Calculated properties

indium aluminum antimonide InAl4Sb5 (space group Imm2, #44), (010) face, terminated by AlSb over AlSb and InSb, from the bulk band edges
functional: r2SCAN+rVV10
ionisation energy: 4.92 eV

strontium zirconium oxide Sr2ZrO4 (space group Pbam, #55), (111) face, terminated by 2 O over SrO, from the bulk band edges
functional: hybrid DFT (HSE06)
ionisation energy: 5.27 eV

CaB3O6H (space group Pna2_1, #33), (100) face, terminated by O over H, from the bulk band edges
functional: hybrid DFT (HSE06)
ionisation energy: 8.23 eV

magnesium mercury cadmium sulfide MgHg2CdS4 (space group I-42m, #121), (001) face, terminated by a half-occupied layer of Hg over 2 S, from the bulk band edges
functional: r2SCAN+rVV10
ionisation energy: 6.04 eV

AlAgSeS (space group I2_12_12_1, #24), (101) face, terminated by Se over Al, from the bulk band edges
functional: DFT (r2SCAN)
ionisation energy: 6.18 eV

CaSnB2O6 (space group R-3, #148), (10-14) face, terminated by O over O and B, from the bulk band edges
functional: DFT (r2SCAN)
ionisation energy: 7.44 eV

LiEu4C3N6I3 (space group P6_3/mmc, #194), (10-10) face, terminated by I over 2 Eu, from the bulk band edges
functional: DFT (r2SCAN)
ionisation energy: 2.00 eV

zinc beryllium selenide ZnBeSe2 (space group Pna2_1, #33), (110) face, terminated by Zn over Se, from the bulk band edges
functional: DFT (r2SCAN)
ionisation energy: 6.02 eV

orthorhombic FeLaO3, (001) face, terminated by 2 O over O, from the bulk band edges
functional: r2SCAN+U
ionisation energy: 5.68 eV

AlVO4 (space group P-1), (010) surface, ending in O over AlVO (out of Al2VO2), O and O, from the bulk band edges
functional: hybrid DFT (HSE06)
ionisation energy: 8.64 eV

rubidium platinum uranium sulfide Rb2Pt3US6 (space group Fmmm, #69), (011) face, terminated by 2 S over RbS, from the bulk band edges
functional: hybrid DFT (HSE06)
ionisation energy: 5.78 eV

C7H9BrCuN (space group C2/c, #15), (100) face, terminated by 2 H over 2 H and 2 C, from the bulk band edges
functional: hybrid DFT (HSE06)
ionisation energy: 5.02 eV